Crystal & Space group & Case & Theory & Remark & E$_{form}$ [eV] \\
\hline
ZrRh$_{3}$Ge$_{2}$ & P6$_{3}$/mmc & neutral O in an interstitial position, 36-atom cell, from the pure elements & r2SCAN meta-GGA & - & -1.49 \\
cadmium silicon arsenide (CdSiAs$_{2}$) & P-4m2 & neutral Cd vacancy, 32-atom cell, from the pure elements & PET-OMat-S (machine-learned potential) & - & 0.60 \\
Fe6BSi2 & P31m & neutral Fe vacancy (14-fold site), 27-atom cell, from the pure elements & r2SCAN meta-GGA & - & 1.97 \\
BeCdHg$_{6}$Se$_{8}$ & P-42m & neutral Hg vacancy (site 3 of 3), 32-atom cell, from the pure elements & TM & doubtful: it includes the strain energy of another functional's geometry & 1.53 \\
TiCu$_{3}$S$_{4}$ & I-42m & neutral Cu vacancy (site 1 of 2), 32-atom cell, from the pure elements & r2SCAN meta-GGA & - & 1.52 \\
Na$_{2}$CdBr$_{4}$ & Cmmm & neutral Br vacancy (4-fold site), 28-atom cell, from the pure elements & r2SCAN meta-GGA & - & 3.76 \\
Pd$_{2}$AuSe$_{3}$ & P-3m1 & neutral Pd interstitial, 36-atom cell, from the pure elements & r2SCAN+SOC & doubtful: it includes the strain energy of another functional's geometry & -0.16 \\
Cd$_{5}$ZnS$_{3}$Se$_{3}$ & Pm & neutral Cd vacancy (site 4 of 5), 24-atom cell, from the pure elements & GGA-PBEsol & - & 3.49 \\
HgSnS & P-1 & neutral S vacancy, 36-atom cell, from the pure elements & PET-OMAD-S (machine-learned potential) & - & 1.62 \\
Zr2TiAl3 & P63/mmc & neutral Al-on-Zr antisite, 36-atom cell, from the pure elements & r2SCAN+SOC & - & 1.00 \\
Y$_{2}$Fe$_{3}$Al & R-3m & neutral O in an interstitial position, 24-atom cell, from the pure elements & GGA-PBEsol & - & -3.32 \\
Ru$_{3}$P$_{2}$ & P-3m1 & neutral P vacancy, 30-atom cell, P-rich & GGA-PBEsol & - & 4.41 \\
ordered Ta$_{0.625}$Nb$_{0.375}$C & P4/mmm & neutral Ta vacancy (site 2 of 2), 32-atom cell, from the pure elements & PET-OMat-S (machine-learned potential) & - & 3.90 \\
K$_{4}$CdBr$_{6}$ & R-3c & neutral Cu in an interstitial position, 44-atom cell, from the pure elements & N12 & doubtful: it includes the strain energy of another functional's geometry & 2.65 \\
ZrNbGe2Sb2 & P4mm & neutral Zr vacancy, 24-atom cell, from the pure elements & HSE06 hybrid DFT & doubtful: it includes the strain energy of another functional's geometry & 4.26 \\
CaIn$_{2}$Ga$_{2}$ & I4/mmm & neutral In vacancy, 25-atom cell, from the pure elements & HSE06 hybrid DFT & doubtful: it includes the strain energy of another functional's geometry & 0.37 \\
MnB2TiO6 & R-3 & neutral Li interstitial, 40-atom cell, from the pure elements & r2SCAN+rVV10 & doubtful: the run may have ended in a false, metastable or unconverged electronic or spin state & 0.19 \\
CuIrGeS4 & Imma & neutral Cu vacancy, 28-atom cell, from the pure elements & PET-OMat-S+D3(BJ) (machine-learned potential) & - & 0.81 \\
Nb4MoCN4 & P3m1 & neutral Nb vacancy (site 4 of 4), 40-atom cell, from the pure elements & HSE06 hybrid DFT & doubtful: it includes the strain energy of another functional's geometry & 4.64 \\
Mg2Co3Ga & R-3m & neutral Mg-on-Ga antisite, 24-atom cell, from the pure elements & GGA-PBEsol & - & 1.54 \\
MnCo7 & P4/mmm & neutral Co vacancy (site 4 of 4), 32-atom cell, Co-rich & PET-OMat-S (machine-learned potential) & - & 1.68 \\
TaRuCo & P6$_{3}$/mmc & neutral Ta vacancy, 36-atom cell, from the pure elements & GGA-PBEsol & - & 2.75 \\
ordered PbSe$_{0.25}$Te$_{0.75}$ & C2/m & neutral Se vacancy, 48-atom cell, from the pure elements & HSE06 hybrid DFT & doubtful: it includes the strain energy of another functional's geometry & 2.46 \\
K2PbCr2O8 & R-3m & neutral Cr vacancy, 26-atom cell, from the pure elements & DFT-LDA & doubtful: it includes the strain energy of another functional's geometry & 10.83 \\
MnFeSi & P3m1 & neutral Mn vacancy (8-fold site), 36-atom cell, from the pure elements & r2SCAN meta-GGA & not the ground state; doubtful & 0.73 \\
Mg$_{3}$ZrAu$_{2}$ & Pmc2$_{1}$ & neutral Mg vacancy (next to 5 Au and 8 Mg), 24-atom cell, from the pure elements & GGA-PBEsol & - & 0.91 \\
LaYCo$_{2}$ & Amm2 & neutral Y-on-La antisite defect, 28-atom cell, from the pure elements & HSE06 hybrid DFT & doubtful: it includes the strain energy of another functional's geometry & -0.42 \\
G-phase Ti$_{6}$Ni$_{7}$Al$_{16}$ & - & neutral Ti vacancy, 29-atom cell, from the pure elements & BEEF-vdW & - & 2.57 \\
La$_{2}$Pt$_{3}$Al$_{4}$Sn & P-4m2 & neutral Al vacancy (site 3 of 3), 30-atom cell, from the pure elements & GGA-PBEsol & - & 1.06 \\
LaNiSb2 & P4/nmm & neutral Sb-on-Ni antisite, 32-atom cell, from the pure elements & HSE06 hybrid DFT & doubtful: it includes the strain energy of another functional's geometry & 2.19 \\
KCrS2 & R3m & neutral K interstitial, 28-atom cell, from the pure elements & r2SCAN meta-GGA & - & 2.51 \\
Y$_{2}$Sc$_{2}$Ge$_{2}$N & I4/mmm & neutral Y-on-Sc antisite defect, 35-atom cell, from the pure elements & mBEEF & doubtful: it includes the strain energy of another functional's geometry & 0.79 \\